Task: estimate the r²SCAN+rVV10 result for H$_2$O adsorbate on a clean amorphous InGaZnO$_4$ substrate (coverage 0.86 per nm², reacted: split into OH (on Ga and In) and H (on O), 1 O-H bond opened) (remark: not checked against measurements; one small patch, and a learned potential made the glass; other products may be lower).
Answer: adsorption energy of the reacted state relative to the gas-phase molecule (negative if exothermic) -1.55 eV

Q: What does ωB97M-V//r²SCAN+rVV10 give for SiH$_4$/AlN(10$\bar{1}$0), clean surface (coverage 1.08 per nm², reacted: split into SiH3 (on N) and H (on Al), 1 Si-H bond opened) (remark: not checked against measurements; other products may be lower)?
A: The adsorption energy of the reacted state relative to the gas-phase molecule (negative if exothermic) is -2.60 eV.

Task: estimate the r²SCAN+rVV10 result for MeSO3H adsorbed on amorphous Al2O3 with 7.2 OH per nm² (coverage 0.90 per nm², reacted: split into CH3SO3 (on Al) and H (on O), 1 O-H bond opened) (remark: not checked against measurements; one small patch, and a learned potential made the glass; the surface is metastable, as it has a lower form; other products may be lower).
Answer: adsorption energy of the reacted state relative to the gas-phase molecule (negative if exothermic) -2.24 eV

Q: What does ωB97M-V//r²SCAN+rVV10 give for SO2 adsorbed on Si(100)-(2×1), with one OH and one H on each dimer, and every OH on the same side of the row (coverage 0.85 per nm², reacted: 2 of its O on 1 Si, inserted into a surface bond, and in the surface 1 Si-Si bond opened) (remark: not checked against measurements; other products may be lower)?
A: The adsorption energy of the reacted state relative to the gas-phase molecule (negative if exothermic) is -2.06 eV.

Task: estimate the RPBE-D3//r²SCAN+rVV10 result for Mo(C$_6$H$_6$)$_2$ adsorbed at the bare (010) face of α-MoO$_3$ (coverage 0.77 per nm², reacted: split into MoC6H6 (on O) and C6H6 (unbound), 6 Mo-C bonds opened) (remark: not checked against measurements; electrons probably enter the slab's conduction band, so it's sensitive to the cell and method; other products may be lower).
Answer: adsorption energy of the reacted state relative to the gas-phase molecule (negative if exothermic) -2.17 eV

Task: estimate the ωB97M-V//r²SCAN+rVV10 result for hydroxylated bixbyite Y$_2$O$_3$(111) (3.1 bridging OH per nm²) with adsorbed NF$_3$ (coverage 0.52 per nm², reacted: split into NO (with O from the surface, on O and Y) and 3 × F (on Y), 3 F-N bonds opened) (remark: not checked against measurements; other products may be lower).
Answer: adsorption energy of the reacted state relative to the gas-phase molecule (negative if exothermic) -6.78 eV

Q: What does r²SCAN+rVV10 give for F$_2$ adsorbed on a freestanding MoS$_2$ monolayer with one S vacancy per 16 top-layer S sites (coverage 0.72 per nm², reacted: split into 2 × F (on Mo), 1 F-F bond opened) (remark: not checked against measurements)?
A: The adsorption energy of the reacted state relative to the gas-phase molecule (negative if exothermic) is -5.10 eV.

Task: estimate the rev-vdW-DF2//r²SCAN+rVV10 result for benzaldehyde adsorbed on amorphous Si3N4 with 4.3 NH2 and 4.3 NH per nm² (coverage 0.86 per nm², reacted: its O on 1 Si, 1 of its C on 1 N, inserted into a surface bond, and in the surface 1 Si-N bond opened and 1 Si-N bond formed) (remark: not checked against measurements; one small patch, and a learned potential made the glass; the surface is metastable, as it has a lower form; other products may be lower).
Answer: adsorption energy of the reacted state relative to the gas-phase molecule (negative if exothermic) -1.25 eV

Q: What does HSE06-D3//r²SCAN+rVV10 give for NH3 adsorbed on hydroxylated anatase TiO2(001), with 4.7 terminal OH per nm² (coverage 0.78 per nm², reacted: NH4 (with H from the surface, unbound)) (remark: not checked against measurements; the real surface's reconstruction is left out; other products may be lower)?
A: The adsorption energy of the reacted state relative to the gas-phase molecule (negative if exothermic) is -0.91 eV.

Task: estimate the ωB97M-V//r²SCAN+rVV10 result for GeF4 adsorbed on α-cristobalite SiO2(101) with 4.9 single silanols per nm² (coverage 0.61 per nm², reacted: split into GeOHF3 (with OH from the surface, unbound) and F (on Si), 1 Ge-F bond opened) (remark: the same calculation in r2SCAN+rVV10 missed its lab check; other products may be lower).
Answer: adsorption energy of the reacted state relative to the gas-phase molecule (negative if exothermic) -0.88 eV

Task: estimate the rev-vdW-DF2 result for SiH$_4$ on clean Cu(110) (coverage 0.93 per nm², reacted: split into SiH3 (on Cu) and H (on Cu), 1 Si-H bond opened) (remark: the same calculation in r2SCAN+rVV10 missed its lab check; other products may be lower).
Answer: adsorption energy of the reacted state relative to the gas-phase molecule (negative if exothermic) -1.13 eV

Q: What does RPBE give for HBr adsorbed on Ru(0001), with a quarter layer of O in hcp hollows (2×2) (coverage 0.99 per nm², reacted: split into Br (on Ru) and H (on Ru), 1 Br-H bond opened) (remark: not checked against measurements; other products may be lower)?
A: The adsorption energy of the reacted state relative to the gas-phase molecule (negative if exothermic) is -1.16 eV.